Simulation summary

| Formula | Space group | System | Functional | Averaged surface energy E_surf [J/m^2] | Mean direction-averaged surface stress (tensile positive) [N/m] |
|---|---|---|---|---|---|
| In₂Pd₄SrY(101̄1) surface | P6̄m2 | top layer Sr, then Pd and, on the other side, top layer In, then Y | r2SCAN | 1.14 | 0.9 |
| AlB₄Cr₃(100) surface | Pmmm | top layer 3 Cr, then AlB₄ and, on the other side, top layer AlB₄, then 3 Cr | r2SCAN | 3.02 | 0.2 |